LiAl (Fd-3m), interstitial N next to a vacancy of Li, in a hole beside the vacant site; DFT (PBEsol) (remark: not checked against measurements; may not be converged with the cell's size); formation energy relative to that of another arrangement of the same pair: -0.31 eV